compound; space group; case; theory; result
CaBe2Ge2-type CeNi2As2; -; (112)-oriented surface; r2SCAN meta-GGA; "O adsorption energy (r2SCAN) -1.00 eV; C adsorption energy (r2SCAN) 2.18 eV; carbon adsorption energy minus oxygen adsorption energy with the r2SCAN meta-GGA functional 3.182 eV"
hexagonal Ta3GeC2; #194; (10-10)-oriented surface, slab: large; r2SCAN meta-GGA; O adsorption energy (r2SCAN) -1.38 eV
cubic Ta2NbOs; #225; (110)-oriented surface; r2SCAN meta-GGA; O adsorption energy (r2SCAN) -2.646 eV
orthorhombic Y2ZrPd3Al3; #38; -; r2SCAN meta-GGA; O adsorption energy (r2SCAN) -3.21 eV